Calculated properties

β-Si3N4(0001) with 6.0 OH and 6.0 NH per nm², reaction N-H* + Hf(NO3)4 → N-Hf(NO3)3* + HNO3, 1.50 nm² cell by r²SCAN+rVV10 (remark: this method missed its lab check on barriers; includes a surface proton's move; other bonds change too; the slab has a lower form) => surface reaction barrier starting from the adsorbed state 2.34 eV
α-cristobalite SiO$_2$(101) with a single-silanol surface concentration of 4.9 × 10¹⁴ cm⁻², reaction O-SiH(NMe2)2* + NH2 → O-SiH(NMe2)(NMeCH2)* + NH3 (hydrogen abstraction by a radical; following O-H* + SiH(NMe2)3 → O-SiH(NMe2)2* + HNMe2; the grafted Si is bonded to one O of the surface), 1.63 nm² cell by HSE06-D3(BJ)//r²SCAN+rVV10 with a ωB97M-V cluster correction (remark: not checked against measurements; depends by tenths of an eV on whether the radical is hydrogen-bonded; depends on whether the radical takes a hydrogen bond) => E$_{act}$ (adsorbed reactants → TS) 0.44 eV, TS energy relative to isolated reactants 0.22 eV, reverse activation barrier E$_a$,r with respect to the adsorbed products 1.06 eV, maximum rise in energy from any state to a later one on the full reaction and desorption profile 0.44 eV
otherwise Cl-covered Si(001)-2×1, reaction C2H4(g) → C2H4* (addition to dangling bonds; one C atom bonds to each site) at the two atoms of one dimer (bare Si and bare Si), 2.36 nm² cell by RPBE//r²SCAN+rVV10 (remark: r2SCAN+rVV10 missed its lab check on barriers) => E$_{act}$ (adsorbed reactants → TS) 0.00 eV, TS energy relative to isolated reactants -0.23 eV, backward energy barrier 1.57 eV
bare Mo(110) surface, reaction SiH4 → SiH3* + H* (dissociative adsorption), 1.12 nm² cell by rev-vdW-DF2//r²SCAN+rVV10 (remark: r2SCAN+rVV10 missed its lab check on barriers) => barrier height referenced to the adsorbed state 0.00 eV, E$_{TS}$ relative to separated reactants -2.44 eV, activation energy for the back reaction 0.35 eV
a-HfO$_2$ (6.7 OH/nm²), reaction AlMe2(OiPr) → AlMe(OiPr)* + Me* (AlMe2(OiPr) = isopropoxodimethylaluminium), 1.19 nm² cell by ωB97M-V//r²SCAN+rVV10 (remark: r2SCAN+rVV10 missed its lab check on barriers; includes a rearrangement of the surface; one patch of a glass that a learned potential made) => surface reaction barrier starting from the adsorbed state 0.86 eV
hydroxylated bixbyite In2O3(111), with 3.4 bridging OH per nm², reaction OH* + MeSO3H → O3SMe* + H2O (surface group's replacement), 1.78 nm² cell by HSE06-D3(BJ)//r²SCAN+rVV10 (remark: not checked against measurements; a barrierless path may exist; a higher saddle may lie on the way; a lower path may exist; the product isn't quite the equation's; the saddle covers only a later part of the step) => activation barrier from the start of the path 0.16 eV, E$_{TS}$ relative to separated reactants -2.29 eV, E$_b$,rev referenced to the adsorbed products 0.32 eV, maximum uphill energy along the full pathway through desorption, from any state to any later one 0.95 eV
amorphous Al2O3 with 7.2 OH per nm², reaction SiH4 → SiH3* + H*, 1.11 nm² cell by ωB97M-V//r²SCAN+rVV10 (remark: r2SCAN+rVV10 missed its lab check on barriers; includes a surface proton's move; one patch of a glass that a learned potential made; the slab has a lower form) => surface reaction barrier starting from the adsorbed state 1.10 eV
bare W(110), reaction OctSH → C8H17S* + H* (by S-H scission; OctSH = 1-octanethiol), 1.48 nm² cell by RPBE//r²SCAN+rVV10 (remark: r2SCAN+rVV10 missed its lab check on barriers; crowded by its periodic images) => surface reaction barrier starting from the adsorbed state 0.07 eV, E$_{TS}$ relative to the separated reactants -0.24 eV
otherwise H-covered 4H-SiC(000-1) with bilayer steps, reaction C2H4(g) → C2H4* (addition to dangling bonds; one C atom bonds to each site) at an atom of a step's edge and a top atom bonded to it (bare Si and bare C), 2.62 nm² cell by ωB97M-V//r²SCAN+rVV10 (remark: r2SCAN+rVV10 missed its lab check on barriers) => barrier height referenced to the adsorbed state 0.17 eV, E$_{TS}$ relative to separated reactants -0.25 eV, activation energy for the back reaction 2.29 eV, ΔE‡_overall, largest rise from any state to a subsequent one 0.17 eV
2×1-reconstructed Si(001) with rebonded SB steps, otherwise H-terminated, reaction Si2H6(g) → SiH3* + SiH3* (dissociative adsorption) at two neighbouring rebonded atoms at a step's foot (bare Ge and bare Ge), 4.73 nm² cell by RPBE//r²SCAN+rVV10 (remark: r2SCAN+rVV10 missed its lab check on barriers) => barrier height referenced to the adsorbed state 0.45 eV, E$_{TS}$ relative to separated reactants 0.53 eV, activation energy for the back reaction 2.14 eV, ΔE‡_overall, largest rise from any state to a subsequent one 0.53 eV